Simulation summary

a free-standing (001) film of 6 cation layers cut from polar orthorhombic (Pca21) HfO2, polar axis c, 1×2 cell, with 2 × (OH⁻ added on the positive face and H⁺ added on the negative face), doped with 1 Al for Hf and 1 F for O per 52 Å² cell, dopants in the outermost cation layer at the polarization's positive face; r2SCAN on r2SCAN+rVV10 geometries (remark: the same calculation in r2SCAN+rVV10 missed its lab check; includes a rearrangement of a face with the dopants in the middle); segregation energy E_seg relative to the slab centre (negative = favourable) -0.859 eV per Al
unsupported 6-cation-layer ZrO2 (001) slab cleaved from the antipolar Pbca phase, clean film indexed on a 10.1 × 5.3 × 5.1 Å cell, 1 Al_Zr with 1 interstitial H per 53 Å² surface supercell, dopants just beneath the outermost cation layer; PBEsol on r2SCAN+rVV10 geometries (remark: the same calculation in r2SCAN+rVV10 missed its lab check; includes a lasting rearrangement of the host; includes a lasting rearrangement of the host with the dopants in the middle; includes a rearrangement of a face with the dopants in the middle); segregation energy E_seg relative to the slab centre (negative = favourable) -1.050 eV per Al